Computed values

Crystal	Symmetry	Case	Method	Remark	Result
Ta$_2$NbSb	P4$_2$/mmc, no. 131	-	MS-PBEl	-	density of states within about 0.4 eV of the Fermi level 0.564 states/eV per atom
TiCuAl$_6$	P4/mmm, no. 123	$\mathrm{B_{i}}$ (q = 0) defect, 32-atom cell	DFT-PBEsol	-	density of states within about 0.4 eV of the Fermi level 0.491 states/eV per atom
Co3PtPd	R3m	neutral Pd-on-Pt antisite, 35-atom cell	DFT-r2SCAN	-	density of states within about 0.4 eV of the Fermi level 0.907 states/eV per atom; spin polarisation near the Fermi level -67.65 %; net spin moment of the cell 44.55 μB; largest spin moment on one atom 2.130 μB
AgCu$_2$SbSe$_4$	I$\bar{4}$2m, no. 121	$\mathrm{Sb_{Se}}$ (q = 0) defect, 32-atom cell	DFT (LDA)	-	density of states within about 0.4 eV of the Fermi level 0.355 states/eV per atom
Ti$_2$IrSi$_2$	P4/mbm, no. 127	$\mathrm{Au_{Ir}}$ defect, 1 in 8	GAM	-	density of states within about 0.4 eV of the Fermi level 0.544 states/eV per atom
LiNb$_4$O$_6$	Pmmm, no. 47	$\mathrm{Vac_{Nb}}$ (q = 0) defect (site 1 of 3), 33-atom cell	r²SCAN+SOC	-	density of states within about 0.4 eV of the Fermi level 0.252 states/eV per atom
Pt6Ga8Ge	R-3	-	DFT (LDA)	-	density of states within about 0.4 eV of the Fermi level 0.211 states/eV per atom
Co$_2$Te$_2$ClBr	Pmm2, no. 25	$\mathrm{Te_{Co}}$ (q = 0) defect (next to 2 Br and 4 Te), 24-atom cell	DFT-HSE06	doubtful	density of states within about 0.4 eV of the Fermi level 0.184 states/eV per atom; net spin moment of the cell 1.991 μB
Ti2Pt2NiCuZn2	P-4m2	neutral Zn vacancy, 32-atom cell	DFT-HSE06	-	density of states within about 0.4 eV of the Fermi level 0.536 states/eV per atom
TiMoReS$_6$	-	two-dimensional crystal	r²SCAN+SOC	-	density of states within about 0.4 eV of the Fermi level 0.174 states/eV per atom
MgIrGe	P4/nmm	-	HSE03	-	density of states within about 0.4 eV of the Fermi level 0.330 states/eV per atom
La14InAl	P4/mmm	neutral Al interstitial, 32-atom cell	DFT-r2SCAN	-	density of states within about 0.4 eV of the Fermi level 1.277 states/eV per atom
Ag$_5$ZnIn	P4/mmm, no. 123	$\mathrm{Sn_{In}}$ defect, 1 in 4	DFT-HSE06	-	density of states within about 0.4 eV of the Fermi level 0.302 states/eV per atom
Ca4MgAg5	P4/mmm	Sc substituting for Ca (8-fold site), 1 in 16	vdW-DF2	-	density of states within about 0.4 eV of the Fermi level 0.609 states/eV per atom
Pt$_2$Ge	P31m, no. 157	-	optB88-vdW	-	density of states within about 0.4 eV of the Fermi level 0.248 states/eV per atom
Nb$_2$NiSi$_2$	Immm, no. 71	vanadium-for-Nb substitution, 25% V	rVV10	-	density of states within about 0.4 eV of the Fermi level 0.443 states/eV per atom
La$_2$Ir$_4$GeAs$_3$	P$\bar{4}$m2, no. 115	$\mathrm{Vac_{La}}$ (q = 0) defect, 30-atom cell	r²SCAN+SOC	-	density of states within about 0.4 eV of the Fermi level 0.509 states/eV per atom
ScPt$_{12}$Sn$_3$	P4/mmm, no. 123	$\mathrm{H_{i}}$ (q = 0) defect, 32-atom cell	DFT-r2SCAN	-	density of states within about 0.4 eV of the Fermi level 0.352 states/eV per atom
TiPdGe	P-62m	Sb substituting for Pd, 16.7% Sb	DFT-PBEsol	-	density of states within about 0.4 eV of the Fermi level 0.721 states/eV per atom
V$_6$PtGa	Pm$\bar{3}$, no. 200	$\mathrm{Sn_{Ga}}$ defect, 1 in 4	DFT-r2SCAN	-	density of states within about 0.4 eV of the Fermi level 1.127 states/eV per atom
γ-TiAl	P4/mmm	As substituting for Al, 4.17% As	DFT-HSE06	-	density of states within about 0.4 eV of the Fermi level 0.553 states/eV per atom
RuO2	Pa-3	Sr substituting for Ru, 1 in 8	DFT-PBEsol	-	density of states within about 0.4 eV of the Fermi level 0.618 states/eV per atom
OsO$_2$Cl$_2$	-	$\mathrm{Os_{Cl}}$ (q = 0) defect in a sheet, 20-atom cell	DFT-PBEsol	-	density of states within about 0.4 eV of the Fermi level 0.701 states/eV per atom
Fe$_2$Pt$_5$Pd$_5$	C2/m, no. 12	$\mathrm{Pt_{Pd}}$ (q = 0) defect (next to 2 Fe, 5 Pd and 5 Pt), 36-atom cell	DFT-PBEsol	-	density of states within about 0.4 eV of the Fermi level 0.981 states/eV per atom; spin polarisation near the Fermi level -9.64 %; net spin moment of the cell 26.32 μB; largest spin moment on one atom 3.238 μB
TiNb$_2$Ru$_3$	P4/mmm, no. 123	-	DFT (LDA)	-	density of states within about 0.4 eV of the Fermi level 0.939 states/eV per atom
NbW$_2$MoS$_8$	Imm2, no. 44	$\mathrm{Bi_{W}}$ defect, 1 in 4	HISS	-	density of states within about 0.4 eV of the Fermi level 0.259 states/eV per atom
V8CdIr7	I4mm	middle pair	DFT-HSE06	-	density of states within about 0.4 eV of the Fermi level 0.649 states/eV per atom
Sr$_2$MgAu$_3$Ga$_4$	P$\bar{4}$m2, no. 115	$\mathrm{Mg_{i}}$ (q = 0) defect, 30-atom cell	DFT-PBEsol	-	density of states within about 0.4 eV of the Fermi level 0.460 states/eV per atom
Fr$_3$Bi	Fm$\bar{3}$m, no. 225	$\mathrm{Ge_{Bi}}$ defect, 1 in 8	DFT-PBEsol	-	density of states within about 0.4 eV of the Fermi level 0.487 states/eV per atom
MoN (molybdenum mononitride)	P6$_3$/mmc, no. 194	-	DFT-r2SCAN	doubtful: the average over energy may be far from the value at the Fermi level itself, and can even change the other way	density of states within about 0.4 eV of the Fermi level 0.384 states/eV per atom
Mn$_4$FeGe$_3$	P$\bar{3}$1m, no. 162	$\mathrm{Vac_{Ge}}$ (q = 0) defect, 32-atom cell	MS1	-	density of states within about 0.4 eV of the Fermi level 0.470 states/eV per atom; spin polarisation near the Fermi level -27.62 %; net spin moment of the cell 60.4 μB; largest spin moment on one atom 3.723 μB
Ru$_2$NiCu	P4/mmm, no. 123	-	r²SCAN+SOC	-	density of states within about 0.4 eV of the Fermi level 1.169 states/eV per atom